Formula	Symmetry	Functional	Net moment [μB per atom]
NbAlB₄	P6/mmm	r2SCAN meta-GGA	0.00